Simulation summary

The reaction Ru(tmm)(CO)3 → Ru(tmm)(CO)2* + CO (Ru(tmm)(CO)3 = tricarbonyl(trimethylenemethane)ruthenium) at a full inhibitor layer of butyltrihydroxysilane (bound by Si(nBu)(OH)3 → SiC4H11O3* + H*; 2.8 per nm²), less one molecule per cell, on methyl-terminated amorphous SiO2 with residual OH (2.8 Si-CH3 and 1.4 OH per nm²), a model of SiOCH (lateral cell area: 1.45 nm²) was studied in ωB97M-V//r2SCAN+rVV10 (remark: not checked against measurements; from a constrained structure, not a true saddle; one patch of a glass that a learned potential made; the slab may have a lower form), where its transition-state energy (relative to the separated reactants) equals 1.09 eV, its activation barrier (from the adsorbed state) equals 1.95 eV and its shift of the transition-state energy by the inhibitor (inhibited less uninhibited surface, each at its best site) equals -0.02 eV.
Within ωB97M-V//r2SCAN+rVV10 with a CCSD(T) cluster correction, the reaction O-H* + butanal → O-(butanal·H)* on beta-Si3N4 (0001) with 6.0 OH and 6.0 NH groups per nm² (lateral cell area: 1.50 nm²) (remark: r2SCAN+rVV10 missed its lab check on barriers; an unconfirmed saddle; the slab has a lower form) is found to have a transition-state energy (relative to the separated reactants) of 0.12 eV.
The reaction [C5H4N]* + Hf(NEtMe)4 → NEtMe* + [C5H4N]Hf(NEtMe)3* (Hf(NEtMe)4 = tetrakis(ethylmethylamido)hafnium) at a full inhibitor layer of pyridine (bound by pyridine → C5H4N* + ½ H2; 4.7 per nm²), less one molecule per cell, on bare W(110) slab (lateral cell area: 1.48 nm²) was studied in r2SCAN+rVV10 (remark: not checked against measurements; from a constrained structure, not a true saddle), where its transition-state energy (relative to the separated reactants) equals 1.22 eV and its activation barrier (from the adsorbed state) equals 2.36 eV.